Simulation summary

At the DFT-r2SCAN level, double perovskite NbScBa2O6 (Fm-3m) shows a D_calc of 6.04 g cm⁻³, an energy relative to the most stable decomposition products of -88 meV atom⁻¹ and a cohesive energy of the solid of 6.56 eV atom⁻¹. At the DFT-r2SCAN level, La6Ge3N2 (I4/mmm) shows a κ-weighted median phonon MFP (r2SCAN, BTE, 300 K) of 4.6 nm and a 4-phonon to total scattering rate ratio for heat-carrying modes (phonon BTE, r2SCAN, 300 K) of 14.5 %. According to DFT-r2SCAN, the (100) surface of Ta4SiB (P4/mcc) has a workfunction of 4.47 eV. At the r²SCANh level, Zn2Sn2AsP3 (C2) shows a cell volume per atom of 23.1 Å^3/atom. At the B3LYP level, the barium hafnium oxide Ba2HfO4 (I4/mmm) shows an ε(0) of 32.5. At the Boltzmann equation in r²SCAN level, the calcium niobium nitride Ca5NbN5 (Pbcm) shows a coherence fraction κ_C/(κ_P + κ_C) at 300 K from r2SCAN BTE calculations of 15.24 %, a highest-to-lowest directional ratio of lattice thermal conductivity κ_l at 300 K obtained by solving the BTE with r2SCAN force constants of 1.42, a lattice thermal conductivity along the least conductive direction at 300 K (BTE, r2SCAN) of 3.70 W/m·K, a mode-averaged phonon linewidth normalized by frequency at 300 K with the r2SCAN meta-GGA of 1.9 % and an orientationally averaged κ_lat at 300 K from r2SCAN of 4.33 W/m·K. At the time-dependent r²SCAN level, the erbium manganese silicide ErMn2Si2 (I4/mmm) shows a position of the main maximum of −Im(1/ε) in TD-DFT of 18.8 eV. According to r²SCAN+U, ScCrAsO6 (Cc) has a largest atomic magnetic moment of 1.70 μB, a volume magnetization μ_0M of 0.25 T and a magnetic energy difference ΔE = E_other − E_FM (lowest-energy other order) of 2 meV per magnetic atom. At the DFT-HSE06 level, Ca3Si2O7 (Ima2) shows a calculated E_gap of 6.43 eV. According to DFT-r2SCAN, θ-Ni2Si (11-24) (P6_3/mmc) (spin-restricted) has a surface formation energy of 2.00 J m⁻². According to DFT-r2SCAN, the copper bismuth phosphide Cu4BiP10 (R3m) has a cell volume per atom of 18.4 Å^3/atom. At the isotropic Eliashberg theory in r²SCAN level, the zirconium niobium carbide Zr3NbC4 (R-3m) shows a r2SCAN-based isotropic Migdal–Eliashberg critical temperature corrected for spin-orbit interaction where applicable of 5.0 K. According to an optimally tuned hybrid (PBE-based, with a spin-orbit correction), ZnC2O4N4H6 (Pc) has a calculated E_g^dir − E_g (optimally tuned hybrid) of 0.15 eV. At the DFT-r2SCAN level, Al2ScYC2O2 (Cm) (spin-restricted) shows a formation energy of -1.89 eV atom⁻¹. At the DFT-r2SCAN level, the niobium vanadium carbide NbV2C (Cmcm) shows a D_calc of 7.25 g cm⁻³, an energy relative to the most stable decomposition products of 27 meV atom⁻¹, a cohesive energy of the solid of 6.27 eV atom⁻¹ and a DOS at the Fermi level of 0.43 per eV per atom. According to DFT-r2SCAN, Pd6Ag3Ge (P21/m) has a ratio of the second-largest to the largest principal plasma energy of 0.99, an integrated solar absorptance A_sol of an optically flat surface of 35 %, a daylight transmittance at a film thickness of 10 nm of 26 %, a −ε_1/ε_2 at 633 nm of 0.43, a reflectance at 633 nm of 63 % and an absolute reflectance anisotropy between polarizations at 633 nm of 1 points. At the DFT-HSE06 level, Sb5O7I (Pnn2) shows a formation energy of -1.19 eV atom⁻¹. According to QSGW with the vertex, the magnesium zinc sulfide MgZnS2 (P-4m2) has an E_g (QSGW with vertex corrections) of 4.63 eV and a minimum direct band gap from QSGW with vertex corrections of 4.63 eV. According to DFT-r2SCAN, Mg4TeSe3 (P-43m) has a calculated smallest direct gap of 2.70 eV. At the r²SCAN+rVV10 level, Ag2CdSnSe3S (Cm) shows a net magnetic moment μ of 0.00 Bohr magnetons per atom. According to Boltzmann equation in r²SCAN+U, the lanthanum molybdenum oxide LaMoO3 (Pnma) (temperature: 300) (remark: without scattering by spins) has a mean phonon thermal conductivity κ_ph at 300 K calculated using r2SCAN with a Hubbard U correction of 5.23 W/m·K, a κ_lat along the lowest-conductivity axis (T = 300 K, BTE, r²SCAN+U) of 5.01 W/m·K and a κ_lat anisotropy ratio (max/min) at 300 K from BTE calculations using r2SCAN with a Hubbard U correction of 1.08. According to DFT-r2SCAN, the titanium nitride Ti8N5 (P-4m2) has a D_calc of 5.01 g cm⁻³, an energy relative to the most stable decomposition products of 44 meV atom⁻¹, a cohesive energy of the solid of 6.30 eV atom⁻¹ and a DOS at the Fermi level of 0.49 per eV per atom. At the HSE06, of the electrons alone, at long wavelengths level, SnO5S (C2/c) shows an optical birefringence of 0.062 and a n of 1.660. According to r²SCAN+DMFT at 600 K with a fixed double counting, paramagnetic, with an assumed rate for phonons, the Co-Ru compound Co5Ru3 (Cmmm) (remark: with mostly assumed scattering) has a ρ_DMFT(600 K) of 22 micro-ohm cm.